Computed values

Task: estimate the r2SCAN+SOC result for tin tungsten oxide (SnWO5) (space group #26) (-2% axial strain in the [001] direction) (remark: doubtful).
Answer: hole mass (harmonic mean over directions) 4.332 m_e